Simulation summary

[DD-RSH-CAM] rutile magnesium fluoride [P4_2/mnm], Zn_Mg: zinc displacement from the lattice site in the -2 charge state = 0.84 Å